With LAK ΔSCF on r2SCAN geometries, we obtain for an In atom (with a share of the trapped electrons; neighbours O at 2.11, 2.25 and 2.30 Å; nearest metal Zn at 2.88 Å; 2.44 Å from the defect) at interstitial H (charge -1; as a hydroxyl; nearest metals Zn at 2.3 Å, In at 2.4 Å, Zn at 2.5 Å, Zn at 2.6 Å and In at 3.1 Å) in amorphous In-Zn oxide (In:Zn = 1:2) (remark: not checked against measurements; a learned potential made the glass; it may ionize in a larger cell; metals trap two of the electrons, and in HSE06 such forms are almost never as stable as charge +1; includes a lasting rearrangement of the glass; without the cell's charged background, about 0.2 eV higher per unit of positive charge) a core-level In 3d binding-energy shift (relative to its element's mean in the defect-free film) of -0.48 eV.
With PBEsol ΔSCF on r2SCAN+rVV10 geometries, we obtain for a C atom (bonded to H and 2 C; one of 5 alike) of intact adsorbed aniline on bare Al(111) slab (adsorbed at a surface density of 0.91 × 10¹⁴ per cm²) (remark: not checked against measurements) a core-level C 1s binding-energy shift (relative to C bonded to H and 2 C in gaseous aniline, a mean over 5 such atoms, after adding the adsorbate-free surface's work function) of -1.08 eV.
Calculations on Pt on La's site in rhombohedral LaAlO3 (R-3c) with DD-RSH-CAM (remark: spin-orbit coupling matters here, and is left out; less sure for a partly filled d or f shell; r2SCAN misplaces the host's 4f levels; the host's gap may be too wide) yield a transition level above valence band (-1/-2) of 3.84 eV, a transition level below conduction band (-1/-2) of 2.58 eV, a transition level above valence band (-2/-3) of 4.89 eV and a transition level below conduction band (-2/-3) of 1.53 eV.
Calculations on the band of the O-H stretch of OH bonded to Hf and Zr (one mode per cell) at the reacting site after the step O-HfCl3* + H2O → O-HfCl2(OH)* + HCl (earlier: HfCl4 binds at O-H and loses Cl as HCl) on hydroxylated (1̄11)-oriented monoclinic ZrO₂ surface with 4.5 × 10¹⁴ bridging OH/cm² (1.3 nm² supercell) with PBEsol (remark: the product may have lower forms) yield a mean length of the stretching bonds of 0.979 Å.
Calculations on a V(C)-S(C) pair in 4H-silicon carbide (4H polytype, charge +1, spin 1/2, on the hexagonal site of C and the quasi-cubic site of C, about Cs symmetry, nucleus: Si with 4 C at 1.88 to 1.91 Å, 3.1 Å from the atom with the most spin, mean of 2 alike) with r2SCAN on HSE06 geometries yield a net spin on the atom (in its Voronoi cell) of 0.006 electrons.
With HISS + transition-state theory with a kT/h prefactor, we obtain for a near-interface Ge dangling bond with two Si and one Ge back-bonds at SiO₂ on strain-relaxed Si₀.₂₅Ge₀.₇₅(001) (1.4 Å into the Si0.25Ge0.75 from interface 1, total charge 0, reaction: Ge-H → bare Ge + H in a nearby bond) (remark: one path at one site in one model; more than one step, with one saddle converged; the same calculation in HSE06 missed its lab check) a log10 of the zero-point-corrected forward rate per second (at 125 °C) of -17.9, a log10 of the zero-point-corrected forward rate per second (at 400 °C) of -5.1, a log10 of the zero-point-corrected reverse rate per second (at 125 °C) of 3.8 and a log10 of the zero-point-corrected reverse rate per second (at 400 °C) of 7.8.
Calculations on COOH adsorbed on Ru(0001) precovered with 4.9 C2H5 per nm² (1.02 nm² cell) with rev-vdW-DF2 (remark: this method missed its lab check on clean surfaces; the layer has a lower arrangement that the search missed; the search may have missed a lower arrangement of the layer) yield a formation energy (against H2O(g), CH4(g) and H2(g)) of 1.03 eV and a change in adsorption energy from the clean surface (positive if weaker) of 0.01 eV.
Calculations on a N(O)-N(O) pair in rutile tin dioxide (charge +2, spin 1, about C1 symmetry, nucleus: Sn with 5 O at 2.00 to 2.06 Å and 1 N at 2.26 Å, 3.17 Å from the atom with the most spin) with PBEsol on HSE06 geometries yield a net spin on the atom (in its Voronoi cell) of 0.033 electrons.